DFT results

## a-Si3N4 slab terminated by NH2 (4.3 nm⁻²) and NH (4.3 nm⁻²), reaction C4H11N* → C4H8 + H2N* + H* at a full inhibitor layer of butylamine (bound by BuNH2 → C4H11N*; 1.7 per nm²), in-plane cell area 1.16 nm²
transition-state theory on ωB97M-V//r²SCAN+rVV10 results
remark: r2SCAN+rVV10 missed its lab check on layers' densities and losses; its edge-sharing tetrahedra may be unusually reactive; one patch of a glass that a learned potential made; other bonds change too; the initial surface has a lower form; the slab has a lower form
Arrhenius activation energy of the forward reaction at 250 °C: 1.23 eV
common logarithm of the forward-reaction rate coefficient in s⁻¹ at 250 °C: 1.0